crystal, symmetry, system, method, result
TaZrSi2, R-3m, -, DFT (PBEsol), density of states at the Fermi level 0.623 states/eV per atom; average Fermi velocity 5.118 10⁵ m/s
GaNaSe2, -, "nanosheet, lattice fixed to that of InGaSe2", DFT (PBEsol), average distance from each atom to its closest neighbor 2.669 Å; separation of the outermost nuclei along the surface normal 5.955 Å; average distance from the Na site to its 4 nearest neighbors 2.887 Å
rhombohedral Li2O6WZr, "R3, rhombohedral", -, HSE06@PBE, calculated lowest direct band-gap energy E_dir 5.106 eV
Sc5In2N7, I4/mmm, +0.75% uniaxial strain along [001], r2SCAN meta-GGA, calculated lowest direct band-gap energy E_dir 0.656 eV